| Crystal | Symmetry | System | Functional | Remark | Result |
|---|---|---|---|---|---|
| monoclinic HfO2 | P21/c | Ir on Hf's site, net spin 0 μB at charge +1 and 1 μB at charge 0 | DD-r2SCAN | the spin is unsure | generalised configuration coordinate offset ΔQ between the +1 and 0 charge states 3.99 amu^½ Å; largest atomic displacement between the +1 and 0 charge states 0.41 Å |
| beta-Si3N4 | - | Os_Si, net magnetization 2 μB (q = -4), 1 μB (q = -5), metastable geometry for q = -4 | HSE | one charge is never the lowest (negative U); an unsure charge correction | generalised configuration coordinate offset ΔQ between the -4 and -5 charge states 1.54 amu^½ Å; largest atomic displacement between the -4 and -5 charge states 0.09 Å |
| wurtzite GaN | P63mc | interstitial Mo, net spin 2 μB at charge +4 and 3 μB at charge +3, in a metastable form at charge +4 | HSE | - | generalised configuration coordinate offset ΔQ between the +4 and +3 charge states 2.52 amu^½ Å; largest atomic displacement between the +4 and +3 charge states 0.15 Å |
| O vacancy near the amorphous Al2O3/amorphous InGaZn4O7 interface | - | distance to interface 2 = 1.4 Å, in a-InGaZn4O7, nearest neighbors 2 × In, 2 × Zn | HSE | one site in one model; the glass itself may hold the carrier; not converged with the cell's size; a lower structure may be missing; this method missed its lab check; includes rebonding | mass-weighted structural difference between the equilibrium geometries in charge states +2 and 0 13.6 amu^½ Å |
| zinc-blende GaAs | F-43m | vanadium (V, which isn't a vacancy) on Ga's site, net spin 2 μB at charge 0 and 3 μB at charge -1 | r²SCAN | one charge would lose its carrier to a band | generalised configuration coordinate offset ΔQ between the 0 and -1 charge states 2.56 amu^½ Å; largest atomic displacement between the 0 and -1 charge states 0.18 Å |
| 4H-SiC | - | V_C–Ti_Si pair, hexagonal C site plus cubic (k) Si site, M(q = 0) = 0 μ_B, M(q = -1) = 1 μ_B | HSE | the spin is unsure | generalised configuration coordinate offset ΔQ between the 0 and -1 charge states 1.29 amu^½ Å; largest atomic displacement between the 0 and -1 charge states 0.11 Å |
| diamond cubic Si | Fd-3m | N on Si's site next to a vacancy of Si, net spin 1 μB at charge 0 and 0 μB at charge -1 | HISS | the spin is unsure | generalised configuration coordinate offset ΔQ between the 0 and -1 charge states 4.16 amu^½ Å; largest atomic displacement between the 0 and -1 charge states 0.44 Å |
| sapphire (Al2O3) | - | Co_i, N↑ − N↓ equivalent to 1 μB at q = 0 and 0 μB at q = -1 | r²SCAN | one charge is never the lowest (negative U) | generalised configuration coordinate offset ΔQ between the 0 and -1 charge states 5.83 amu^½ Å; largest atomic displacement between the 0 and -1 charge states 0.57 Å |
| bixbyite In2O3 | Ia-3 | Sc_In, 6-fold O-coordinated In site, mean distance 2.19 Å, total magnetic moment 1 μB for q = +1 and 0 μB for q = 0 | DD-r2SCAN | - | generalised configuration coordinate offset ΔQ between the +1 and 0 charge states 3.00 amu^½ Å; largest atomic displacement between the +1 and 0 charge states 0.24 Å |
| baddeleyite (ZrO2) | - | Te_O, 4-fold Zr-coordinated O site, mean distance 2.21 Å, total magnetic moment 1 μB for q = +3 and 0 μB for q = +2, metastable configuration for q = +2 | HISS | it has rearranged away from the named sites; one charge is never the lowest (negative U) | generalised configuration coordinate offset ΔQ between the +3 and +2 charge states 3.36 amu^½ Å; largest atomic displacement between the +3 and +2 charge states 0.27 Å |
| monoclinic Ga2O3 | - | N_i, net magnetization 2 μB (q = +1), 1 μB (q = 0), metastable geometry for q = +1 | HSE | - | generalised configuration coordinate offset ΔQ between the +1 and 0 charge states 2.59 amu^½ Å; largest atomic displacement between the +1 and 0 charge states 0.21 Å |
| InGaZnO4 (indium gallium zinc oxide) | P2/m | Se_O, ordered-cation model, O site with local environment Ga×1, In×3, mean 2.15 Å, N↑ − N↓ equivalent to 0 μB at q = +4 and 1 μB at q = +3 | HSE | it has rearranged away from the named sites; one charge is never the lowest (negative U); an unsure charge correction | generalised configuration coordinate offset ΔQ between the +4 and +3 charge states 4.82 amu^½ Å; largest atomic displacement between the +4 and +3 charge states 0.34 Å |
| 2H-AlN | - | Ru_Al, N↑ − N↓ equivalent to 2 μB at q = -1 and 3 μB at q = -2 | HSE | the spin is unsure | generalised configuration coordinate offset ΔQ between the -1 and -2 charge states 5.31 amu^½ Å; largest atomic displacement between the -1 and -2 charge states 0.48 Å |
| alpha-quartz SiO2 | P3221 | vacancy of Si, net spin 1 μB at charge -3 and 0 μB at charge -4, in a metastable form at charge -4 | r²SCAN | an unsure charge correction | generalised configuration coordinate offset ΔQ between the -3 and -4 charge states 5.54 amu^½ Å; largest atomic displacement between the -3 and -4 charge states 0.82 Å |
| zinc-blende Si0.5Ge0.5 | - | V_Ge–B_Si pair, chemically ordered alloy, total spin moment of 1 μ_B in the 0 charge state and 0 μ_B in the -1 charge state | HSE | the same atoms are lower as another defect; the spin is unsure | generalised configuration coordinate offset ΔQ between the 0 and -1 charge states 5.41 amu^½ Å; largest atomic displacement between the 0 and -1 charge states 0.51 Å |
| Zn on Hf's site near the interface of amorphous HfO2 on amorphous InGaZn4O7 | - | 1.0 Å into the amorphous HfO2 from interface 1, at a site bonded to 5 O | HSE | one site in one model; a metastable level; the glass itself may hold the carrier; this method missed its lab check; includes rebonding | mass-weighted structural difference between the equilibrium geometries in charge states 0 and -1 5.4 amu^½ Å |